DFT results

Q: What does HSE06 give for the point defect Mo_{Hf}⁰ in Hf1 Mo1 Sb1 (I4/mmm, no. 139) (calculated in a cell of 30 atoms)?
A: The density of states N(E) averaged over approximately E_F ± 0.4 eV is 0.309 states/eV per atom.

Q: What does HSE06 give for the point defect Ga_{Zr}⁰ in Ga2 La1 Zr2 (I4/mmm, no. 139) (calculated in a cell of 25 atoms)?
A: The density of states N(E) averaged over approximately E_F ± 0.4 eV is 0.767 states/eV per atom.